First-principles data

Q: What does PBEsol give for ordered Sn0.25Ge0.625Si0.125 (Pmm2, no. 25)?
A: The volume is 25 Å³ per atom.

Task: estimate the PBEsol result for Y3AlO6 (R3, no. 146) (at p = 9 GPa).
Answer: volume 12 Å³ per atom

Q: What does r2SCAN give for Ca2SnO4 (Pbam) (-1.5% biaxial strain in the (001) plane)?
A: The energy relative to the unstrained cell is 5.437 meV/atom and the mean in-plane stress, positive in tension is -4.150 GPa.

Task: estimate the r2SCAN result for SnSe (I4/m).
Answer: calculated smallest direct gap 1.520 eV
In experiments on SnSe (orthorhombic, Pnma), the smallest direct gap is 1.2 eV (300 K).

Task: estimate the PET-OMat-S (machine-learned potential) result for Fe2PtAl3 (P4/mmm, no. 123).
Answer: formation energy -0.6 eV per atom

Task: estimate the r2SCAN+rVV10 result for C6H7FO3 (P1, no. 1) (at p = 1 GPa).
Answer: mean electron effective mass 2.21 electron masses

Q: What does r2SCAN+rVV10 give for Ca3Ag2Sn2As4 (P-3m1) (on the lattice of Ca3Ag2Sn2P4)?
A: The density of states within about 0.4 eV of the Fermi level is 0.158 states/eV per atom.

Task: estimate the HSE06 result for MoZrTi2O8 (P422, no. 89) (remark: doubtful: it includes the strain energy of another functional's geometry).
Answer: formation energy -2.9 eV per atom

Task: estimate the r2SCAN result for NbAlMo6 (P4/mmm).
Answer: lattice constant a 4.461 Å, lattice constant c 6.357 Å, density 9.128 g/cm³, mean distance to the nearest neighbour 2.731 Å, shortest distance from Al to its first shell of neighbours 2.754 Å and longest distance from Al to its first shell of neighbours 2.754 Å

Q: What does SOGGA11 give for Pd3In2Sn3 (R-3m, no. 166)?
A: The volume is 22 Å³ per atom.

Task: estimate the PBEsol result for Cu3AgZn2Si2Te8 (C2) (+0.5% biaxial strain in the (010) plane) (remark: doubtful: the gap is so narrow that the bands may be crossed or inverted).
Answer: calculated smallest direct gap 0.145 eV

Task: estimate the BEEF-vdW result for TiPt3Cu2 (Cmmm, no. 65).
Answer: formation energy -0.5 eV per atom

Task: estimate the HSE06 result for Zr2Mn (I4/mmm).
Answer: calculated band gap 0.0 eV

Q: What does HSE06+D3(BJ) give for C2H6N10O2 (P-1)?
A: The calculated band gap is 4.7 eV.

Task: estimate the HSE06 result for LaNiO6Br (P312, no. 149) (↑↑ spin arrangement).
Answer: net magnetic moment 0.2 μB per atom

Task: estimate the BLYP result for Hf8Ru3Pd (P4/mmm, no. 123).
Answer: density of states within about 0.4 eV of the Fermi level 0.879 states/eV per atom

Task: estimate the PBEsol result for Sr3Al2O6 (R-3c, no. 167) (remark: without LO-TO splitting).
Answer: highest zone-center phonon frequency 891 cm⁻¹

Task: estimate the MACE-MPA-0 (machine-learned potential) result for Ba2SrTlO (P4/mmm).
Answer: formation energy -1.3 eV per atom

Task: estimate the r2SCAN result for Ti2WAl (P4/mmm, no. 123).
Answer: bulk modulus 153 GPa

Q: What does LDA give for Pt2S2SeTe (Cm, no. 8)?
A: The calculated band gap is 0.0 eV.

Task: estimate the LDA result for Pd5PbAs (P4/mmm, no. 123) ((001)-plane biaxial strain: -2.4%).
Answer: mean in-plane stress, positive in tension -5.883 GPa

Q: What does rVV10 give for SnPbAs2 (R3m) (+2.4% shear strain between [11-20] and [1-100])?
A: The density of states within about 0.2 eV of the Fermi level is 0.552 states/eV per atom, the mean Fermi velocity is 6.728 10⁵ m/s, the energy relative to the unstrained cell is 1.117 meV/atom and the shear stress is 0.534 GPa.

Q: What does r2SCAN+D3(BJ) give for nevskite (BiSe) (applied [11-20]–[0001] shear of +3%)?
A: The mean distance to the nearest neighbour is 2.914 Å, the shortest distance from Se to its first shell of neighbours is 2.851 Å and the longest distance from Se to its first shell of neighbours is 3.107 Å.

Task: estimate the MACE-MPA-0 (machine-learned potential) result for AgAlSnTe4 (I-4, no. 82).
Answer: lowest optical phonon at the zone centre (negative if imaginary) 39.65 cm⁻¹